Computed values

We ran DFT (LDA) on S at the Se position (SSe) (site 2 of 3) in a sheet of Hf2PtSe3Te3 (sublattice concentration 1/9) (remark: doubtful: it includes the strain energy of another functional's geometry) and found that its substitution energy is -0.56 eV.

When Hf at the Mg position (HfMg) in cubic Mg2Ge (sublattice concentration 1/16) is calculated with AM05 (remark: doubtful), the substitution energy is 0.75 eV.